Compound & Space group & Functional & K/G & Longitudinal sound velocity v$_{L}$ [km s⁻¹] & Shear wave velocity [km s⁻¹] & Average sound velocity [km s⁻¹] & Debye characteristic temperature [K] & Minimal lattice thermal conductivity (k$_{min}$) [W/m-K] \\
\hline
Sr2ScMoO6 & P21/c & r²SCAN+U & 1.99 & 7.12 & 3.90 & 4.35 & 552 & 1.5 \\